DFT results

With GGA-PBE, we obtain for TaVC2 (P-6m2, hexagonal) an electronic density of states near the Fermi level (within about 0.2 eV) of 0.479 states/eV per atom.

Calculations on L12 NbZn3 (Pm-3m) with LDA yield an electronic density of states near the Fermi level (within about 0.2 eV) of 0.341 states/eV per atom and an average Fermi velocity of 5.550 10⁵ m/s.

Calculations on In4P2NSb (R3m, rhombohedral) (under biaxial strain of +1% in the (0001) plane) with PBEsol+D3(BJ) yield an electronic density of states near the Fermi level (within about 0.2 eV) of 0.122 states/eV per atom.

With GGA-PBEsol, we obtain for ZrN (P63/mmc, hexagonal) an electronic density of states near the Fermi level (within about 0.2 eV) of 0.262 states/eV per atom.

With PBE+D3(BJ), we obtain for MoAsBr (P-6m2, hexagonal) an electronic density of states near the Fermi level (within about 0.2 eV) of 0.910 states/eV per atom.

With LAK, we obtain for VCo3N (Pm-3m, cubic) an electronic density of states near the Fermi level (within about 0.2 eV) of 0.492 states/eV per atom, a spin polarisation in the vicinity of the Fermi level of 41.40 % and a largest on-site spin moment of 1.710 μB.

With PW91, we obtain for Zn4Sb2S (P4/mmm, tetragonal) (remark: doubtful) an electronic density of states near the Fermi level (within about 0.2 eV) of 0.357 states/eV per atom.

With GGA-PBEsol, we obtain for rock-salt CeS (remark: doubtful) an electronic density of states near the Fermi level (within about 0.2 eV) of 2.126 states/eV per atom.

Calculations on Mo (P6/mmm) with GGA-PBEsol yield an electronic density of states near the Fermi level (within about 0.2 eV) of 1.278 states/eV per atom and an average Fermi velocity of 4.294 10⁵ m/s.

Calculations on LaYTi2O6 (P4/mmm, tetragonal) (at the lattice parameters of LaYSc2O6) with GGA-PBEsol yield an electronic density of states near the Fermi level (within about 0.2 eV) of 0.460 states/eV per atom.

With rSCAN, we obtain for CoFe3 (P4/mmm, tetragonal) an electronic density of states near the Fermi level (within about 0.2 eV) of 0.346 states/eV per atom, an average Fermi velocity of 5.113 10⁵ m/s, a spin polarisation in the vicinity of the Fermi level of -30.43 % and a largest on-site spin moment of 2.764 μB.

Calculations on RuCoPtSi6 (Imm2) with GGA-PBEsol yield an electronic density of states near the Fermi level (within about 0.2 eV) of 0.370 states/eV per atom.

With LDA, we obtain for TaNb3C2N2 (R-3m, rhombohedral) (under biaxial strain of +1.6% in the (0001) plane) an electronic density of states near the Fermi level (within about 0.2 eV) of 0.414 states/eV per atom.

Calculations on Ti3W3Ir2 (Pmm2, orthorhombic) with r²SCAN yield an electronic density of states near the Fermi level (within about 0.2 eV) of 0.582 states/eV per atom.

With GFN1-xTB (tight binding), we obtain for SiGe (P63/mmc) an electronic density of states near the Fermi level (within about 0.2 eV) of 0.468 states/eV per atom, an average Fermi velocity of 6.437 10⁵ m/s and an energy relative to the Pmm2 phase of 373.2 meV per atom.

With LDA, we obtain for NiAs-type TiAs (P63/mmc, hexagonal) (under biaxial strain of -0.8% in the (0001) plane) an electronic density of states near the Fermi level (within about 0.2 eV) of 0.804 states/eV per atom, an average Fermi velocity of 3.022 10⁵ m/s, a strain energy per atom of 1.139 meV per atom and a mean biaxial stress (tension positive) of -1.025 GPa.

Calculations on a 2D sheet of Nb2S3Se (strained +4.8% along both in-plane axes) with r²SCAN yield an electronic density of states near the Fermi level (within about 0.2 eV) of 0.761 states/eV per atom, a strain energy per atom of 62.86 meV per atom and an average in-plane stress σ2D (+ tensile, − compressive) of 5.799 N/m.

With LDA, we obtain for TiCrN2 (P4/mmm, tetragonal) (under biaxial strain of -1.2% in the (110) plane) an electronic density of states near the Fermi level (within about 0.2 eV) of 0.556 states/eV per atom, an average Fermi velocity of 3.989 10⁵ m/s, a spin polarisation in the vicinity of the Fermi level of 28.54 %, a largest on-site spin moment of 1.931 μB, a strain energy per atom of 6.276 meV per atom and a mean biaxial stress (tension positive) of -9.538 GPa.

Calculations on a 2D sheet of ReW3Se6Te2 with LDA yield an electronic density of states near the Fermi level (within about 0.2 eV) of 0.199 states/eV per atom.

Calculations on Pt2Co3Ni3 (P4mm) with LAK yield an electronic density of states near the Fermi level (within about 0.2 eV) of 0.791 states/eV per atom, a spin polarisation in the vicinity of the Fermi level of -68.31 % and a largest on-site spin moment of 2.114 μB.

With GGA-PBE, we obtain for a 2D sheet of NbSnSe2Te2 (strained +1.2% along both in-plane axes) an electronic density of states near the Fermi level (within about 0.2 eV) of 0.435 states/eV per atom, a strain energy per atom of 1.730 meV per atom and an average in-plane stress σ2D (+ tensile, − compressive) of 0.606 N/m.

With PBE+D3(BJ), we obtain for TaMoS2Se2 (P-6m2) (-1.2% biaxial strain in the (0001) plane) an electronic density of states near the Fermi level (within about 0.2 eV) of 0.448 states/eV per atom, a strain energy per atom of 4.323 meV per atom and a mean biaxial stress (tension positive) of -3.007 GPa.

With GGA-PBE, we obtain for InBSF4 (F-43m, cubic) (remark: doubtful) an electronic density of states near the Fermi level (within about 0.2 eV) of 0.094 states/eV per atom.

Calculations on ZrVS4 (P-3m1, trigonal) (under biaxial strain of +1% in the (0001) plane) with r²SCAN (remark: doubtful) yield an electronic density of states near the Fermi level (within about 0.2 eV) of 0.303 states/eV per atom and a spin polarisation in the vicinity of the Fermi level of 85.44 %.

Calculations on La2CoO4 (I4/mmm, tetragonal) (under biaxial strain of +2.4% in the (001) plane) with GGA-PBEsol yield an electronic density of states near the Fermi level (within about 0.2 eV) of 0.423 states/eV per atom, a spin polarisation in the vicinity of the Fermi level of -61.80 %, a largest on-site spin moment of 1.468 μB, a strain energy per atom of 11.24 meV per atom and a mean biaxial stress (tension positive) of 5.728 GPa. Experimentally, unstrained La2CoO4 (Cmce) has an ordered moment of 2.9 μB (for Co).

With PW91, we obtain for WCo3 (P63/mmc) (on the lattice of WRu3) an electronic density of states near the Fermi level (within about 0.2 eV) of 0.898 states/eV per atom, a spin polarisation in the vicinity of the Fermi level of -9.06 % and a largest on-site spin moment of 0.625 μB.

With GGA-PBEsol, we obtain for a 2D sheet of Nb2CO2 (strained -2% along both in-plane axes) an electronic density of states near the Fermi level (within about 0.2 eV) of 0.208 states/eV per atom, a strain energy per atom of 17.69 meV per atom and an average in-plane stress σ2D (+ tensile, − compressive) of -8.486 N/m.

Calculations on Ni4SiGe3 (Cm) (-1.6% uniaxial strain along [100]) with optB88-vdW yield an electronic density of states near the Fermi level (within about 0.2 eV) of 0.372 states/eV per atom.

With rSCAN, we obtain for PbSn (P2/c, monoclinic) an electronic density of states near the Fermi level (within about 0.2 eV) of 0.534 states/eV per atom and an average Fermi velocity of 10.12 10⁵ m/s.

Calculations on Ti2GaAl (Pmmm, orthorhombic) (under biaxial strain of +1% in the (001) plane) with GGA-PBEsol yield an electronic density of states near the Fermi level (within about 0.2 eV) of 0.852 states/eV per atom.

Calculations on Co3PtSi4 (R3, rhombohedral) with WC yield an electronic density of states near the Fermi level (within about 0.2 eV) of 0.440 states/eV per atom.

With GGA-PBE, we obtain for Pb2NbSnO6 (P4/mmm, tetragonal) an electronic density of states near the Fermi level (within about 0.2 eV) of 0.343 states/eV per atom.